Calculated properties

HSE06 predicts that orthorhombic ORb (space group Immm) has a volume of 22.6 Å³ per atom.